First-principles data

We ran r2SCAN+rVV10//rev-vdW-DF2 on the reaction MoH2(EtCp)2(g) + 2 NH3(g) → Mo(s) + 6 C2H4(g) + 2 HCN(g) (remark: this method missed its lab check, putting depositions too far uphill) and found that its reaction energy without zero-point or thermal corrections is 7.17 eV, its reaction free energy at 200 °C with each gas at 1 bar is 2.61 eV, its reaction free energy at 300 °C with each gas at 1 bar is 1.74 eV and its reaction free energy at 400 °C with each gas at 1 bar is 0.88 eV. When the reaction Ru(dmbd)(CO)3(g) + 2 CH3CH(CH3)OH(g) → Ru(s) + 2 CH3C(CH3)O(g) + 2 CH3CCH(g) + 3 HCHO(g) (dmbd: 2,3-dimethylbutadiene) is calculated with r2SCAN+rVV10//rev-vdW-DF2 (remark: this method missed its lab check, putting depositions too far uphill), the reaction energy without zero-point or thermal corrections is 7.51 eV, the reaction free energy at 200 °C with each gas at 1 bar is 3.76 eV, the reaction free energy at 300 °C with each gas at 1 bar is 3.09 eV and the reaction free energy at 400 °C with each gas at 1 bar is 2.42 eV. We ran r2SCAN+rVV10//rev-vdW-DF2 on the process that consumes Rh(CH2CHCH2)3(g) and 18 H2O(g) and evolves 9 CO2(g) and 51/2 H2(g) per atom of solid rhodium deposited (remark: this method missed its lab check, putting depositions too far uphill) and found that its reaction energy without zero-point or thermal corrections is 9.43 eV, its reaction free energy at 200 °C with each gas at 1 bar is -2.89 eV, its reaction free energy at 300 °C with each gas at 1 bar is -4.53 eV and its reaction free energy at 400 °C with each gas at 1 bar is -6.24 eV.